WMoSb2 (P-6m2) by rSCAN -> density of states N(E) averaged over approximately EF ± 0.2 eV 0.425 states/eV per atom, ⟨vF⟩ 5.738 10⁵ m/s